Computed values

FePd2Al4 [R-3m] / r2SCAN / volume 15 Å³ per atom
Ge7Si5C2 [R3m], Ga substituting for Ge (site 7 of 7), 1 in 21 / r2SCAN / lattice constant a 3.724 Å / lattice constant c 65.03 Å / mean distance from the doped site to its nearest neighbour 2.027 Å / change in volume per atom -0.307 %
FeCoB2 [P21/c] / PBEsol / volume 8 Å³ per atom
Na5Co2S4Br [Imm2], Te substituting for S, 1 in 12 / LDA / net spin moment of the cell 0.000 μB / largest spin moment on one atom 1.772 μB